DFT results

formula	case	functional	remark	equilibrium charge state for E_F = E_VBM of a-Al2O3 [e]	thermodynamically stable charge state for E_F at the a-Al2O3 CBM [e]
extra O atom at an interstitial site near the amorphous Al2O3/amorphous SiO2 interface	0.1 Å into the amorphous SiO2 from interface 2, bonded to 1 Al + 1 O at charge +1, bonded to 3 Al at charge -2	HISS	one site in one model; shallow levels aren't counted	1	-2